MoRu [P-6m2] by DFT-PBEsol -> lattice parameter along the a axis 2.740 Å, lattice parameter c 4.402 Å, density 11.43 g/cm3, average nearest-neighbor distance 2.710 Å, shortest interatomic distance 2.710 Å
Re3Ni, (0001) surface slab, about 9 Å thick by MS2 -> work function Φ 5.44 eV
NbP [I41md] by DFT-r2SCAN -> calculated energy separation between the highest filled and lowest empty states 0.000 eV
ordered Hf0.4Zr0.6S2, isolated sheet by DFT-r2SCAN -> electron affinity χ 5.21 eV
PbZrBr6 [P312], isolated sheet, 1 layer by r²SCAN+D3(BJ) -> average nearest-neighbor distance 2.687 Å, thickness d from the bottommost to the topmost atom 3.102 Å, lattice parameter along the a axis 7.219 Å
zircon-type hafnium orthosilicate, (110) surface plane, 4.7 Å film by DFT-PBE -> valence band maximum below the vacuum level 7.83 eV
SrCo2P2 [I4/mmm], Sb_P, 25% Sb by DFT-PBEsol -> N(E) within ~0.4 eV of E_F 0.722 states/eV per atom, spin polarization ratio near the Fermi energy 14.20 %, total spin moment m_s of the cell 1.671 Bohr magnetons, largest atomic spin magnetic moment 0.400 Bohr magnetons
ZrN [P63/mmc], (10-10) surface, 11.0 Å film by DFT-PBEsol -> work function Φ 3.42 eV; vs observed: ZrN (Fm-3m): work function 3.9 eV
ordered Zr0.25Ti0.75O2 [C222], V_Ti× (site 2 of 2), 36-atom cell by AM05 -> largest atomic spin magnetic moment 0.934 Bohr magnetons
RuCoIrNiSi8 [Pmm2] by PET-OMat-S (machine-learned potential) -> bulk modulus K 160 GPa
ordered Al0.5Sc0.25Ga0.25N [Cm] by MACE-MPA-0 (machine-learned potential) -> polycrystalline shear modulus in the Voigt-Reuss-Hill approximation 119.2 GPa, VRH Young's modulus 302.5 GPa, ω_max(Γ) of the simulation cell 655.4 cm-1, Poisson's ratio (Voigt–Reuss–Hill average) 0.269, longitudinal acoustic velocity (polycrystalline average) 8.815 km s⁻¹, transverse wave speed c_T in a polycrystalline solid 4.955 km s⁻¹
Ca3PbI8 [P-3m1] by PBE+D3(BJ) -> formation enthalpy -1.70 eV/atom
ordered Cd0.5Zn0.5S0.5Se0.5 [P3m1], (11-20) surface plane, 6.1 Å film by DFT (LDA) -> valence band maximum below the vacuum level 6.06 eV
ordered Si0.5Ge0.2Sn0.3 [Cm] by MACE-MPA-0 (machine-learned potential) -> bulk modulus K 64 GPa
ordered MnS0.5Te0.5 [R3m] by DFT-PBE -> lattice parameter along the a axis 4.170 Å, lattice parameter c 21.08 Å, density 4.229 g/cm3, average nearest-neighbor distance 2.496 Å, shortest interatomic distance 2.400 Å
SnPtS3Se [Pm] by PBE+D3(BJ) (remark: doubtful) -> static relative permittivity 18.9
MoSnSi [P3212], (0001) surface plane, 9.3 Å film by MACE-MPA-0 (machine-learned potential) -> surface energy γ 0.82 J/m2
ordered Ta0.5Nb0.5 [Cmmm], (010) surface plane, 4.6 Å film by optB88-vdW -> N(E) within ~0.2 eV of E_F 1.330 states/eV per atom
Ti6CN5 [C2/m], O_N (site 3 of 3), 10% O by DFT-PBEsol -> N(E) within ~0.4 eV of E_F 0.381 states/eV per atom
ilmenite-type lithium metatantalate, (0001) surface plane, 14.5 Å film by DFT-PBE -> electron affinity χ 2.19 eV
t-hafnium dioxide, (100) surface plane, 5.3 Å film by CHGNet 0.3.0 (machine-learned potential) -> surface energy γ 1.41 J/m2
InSn [P4/mmm] by WC -> N(E) within ~0.2 eV of E_F 0.501 states/eV per atom, ⟨v_F⟩ 10.85 10⁵ m/s
ordered In0.5Ga0.5Se, isolated sheet by DFT-HSE06 (remark: doubtful) -> electron affinity χ 4.17 eV
Cr2VTe4 [C2/m], (001) surface, 18.4 Å film by DFT-PBE -> N(E) within ~0.2 eV of E_F 0.529 states/eV per atom, spin polarization ratio near the Fermi energy 80.68 %, largest atomic spin magnetic moment 3.489 Bohr magnetons
ordered GeAs0.5P0.5 [Cm] by PBE+D3(BJ) -> lattice parameter along the a axis 14.90 Å, lattice parameter b 3.757 Å, lattice parameter c 9.236 Å, density 4.895 g/cm3, average nearest-neighbor distance 2.412 Å, β (conventional cell) 98.72 °
ordered PbZr0.5Ti0.5O3 [I4mm], Br_O (site 2 of 3), 1 in 18 by DFT-PBEsol (remark: doubtful: the result may have an error that comes from the set-up or the analysis) -> average nearest-neighbor distance at the 2-coordinate dopant site 2.844 Å
ordered FeS0.5Te0.5 [P21/m] by PBE+D3(BJ) (remark: doubtful) -> V/N 18.9 Å³ per atom
W2MoGe6 [C222] by DFT-PBE -> V/N 15.6 Å³ per atom
WGeSi [I4mm], Ge_Si×, 27-atom cell, from the pure elements by DFT-PBE (remark: doubtful: it includes the strain energy of another functional's geometry) -> E_f 0.76 eV
Al5NP4 [Imm2], (100) surface plane, 3.7 Å film by DFT-PBE -> surface energy γ 0.62 J/m2
molybdenum monocarbide (MoC) [F-43m], (110) surface plane, 9.9 Å film by DFT-PBEsol -> average nearest-neighbor distance 1.979 Å, geometric slab thickness excluding atomic radii 8.525 Å, shortest interatomic distance 1.920 Å
HfSiC2 [P3m1] by DFT-PBEsol -> calculated largest gap near E_F 0.888 eV, calculated energy separation between the highest filled and lowest empty states 0.888 eV